First-principles data

Task: estimate the r²SCAN result for Zn₂BeS₂Te [P3m1].
Answer: ΔE_f -0.8 eV per atom

Q: What does AM05 give for Mo₄NbSi [Amm2]?
A: The density of states within about 0.2 eV of the Fermi energy is 0.828 states/eV per atom.

Task: estimate the PBEsol result for TlSrBr3 [R3c].
Answer: relative permittivity ε_r (electronic contribution, averaged over directions) 3.526, long-wavelength index of refraction (isotropic average) 1.878 and n_e − n_o -0.033

Task: estimate the AK13 result for ZnBa₄O₅ [I4].
Answer: calculated energy band gap 4.0 eV